First-principles data

Crystal; Space group; Functional; Remark; Result
SnPbAl4O8; Pm, No. 6; PBEsol; -; "mean distance from Pb to its 3 nearest neighbours 2.422 Å; mean distance from Sn to its 3 nearest neighbours 2.188 Å"
PbGeSe2; P21/m, No. 11; rVV10; -; mean distance from Pb to its 3 nearest neighbours 3.040 Å
Pb2HfTiO6; R3m; PBE; doubtful; mean distance from Pb to its 3 nearest neighbours 2.512 Å